Q: What does ωB97M-V/SMD//B3LYP-D4 give for cleavage of the Si–O bond in Si(CH3)2F-OSiH3, a molecular model of low-k organosilicate glass, by the F⁻ ion in water (3 additional explicit H₂O, etchant at 1 mol L⁻¹, associative reaction path) (remark: this method missed its lab check)?
A: The relative Gibbs energy of the pre-reactive complex (25 °C, separated reactants as zero) is 40.3 kJ/mol, the Gibbs energy of activation Δ‡G for TS1 measured from the isolated reactants (formation of the Si-F bond, 25 °C) is 47.7 kJ/mol, the Gibbs energy of the addition intermediate at 25 °C measured from the isolated reactants is 35.3 kJ/mol, the Gibbs energy at 25 °C of the second transition state, where the silicon–oxygen bond breaks, referenced to infinitely separated reactants is 72.0 kJ/mol and the Gibbs free energy of the product complex relative to the separated reactants at 25 °C is 47.2 kJ/mol.

Q: What does LAK on r2SCAN geometries give for an H atom (of a hydroxyl; nearest O at 0.996 and 1.70 Å; its O has Ga at 1.91 Å (which has 4 O), Zn at 2.01 Å (4 O), In at 2.41 Å (6 O)) at interstitial H (charge +1; as a hydroxyl; nearest metals Zn at 2.4 Å, Ga at 2.5 Å, Ga at 2.5 Å, In at 2.6 Å and In at 3.0 Å) in InGaZnO4 in a low-density amorphous state at 5.53 g/cm³ (remark: such values missed their lab check, which had only other elements; a learned potential made the glass)?
A: The ²H quadrupole coupling constant C_Q is 0.198 MHz and the electric field gradient asymmetry parameter is 0.14.